Simulation summary

DFT (r2SCAN) predicts that Ti2ZrMgN (P4/mmm) has a mean Bader atomic volume of magnesium of 6.3 Å³, a mean Bader atomic volume of zirconium of 23.1 Å³, a mean Bader atomic volume of titanium of 18.1 Å³ and a mean Bader atomic volume of nitrogen of 13.9 Å³. r2SCAN+U predicts that Pu3KCs4O12 (I4/m) has a mean Bader atomic volume of cesium of 30.1 Å³, a mean Bader atomic volume of potassium of 17.9 Å³, a mean Bader atomic volume of plutonium of 13.9 Å³ and a mean Bader atomic volume of oxygen of 14.6 Å³.